* SiHF2 adsorbed on Rh(211): rev-vdW-DF2 (remark: some starts fell apart, so it may be short-lived) shortest adsorbate-to-substrate Si–Rh bond distance 2.30 angstrom, longest F–Si bond in the adsorbed species 1.64 angstrom, d(Si–H) in the adsorbate 1.49 angstrom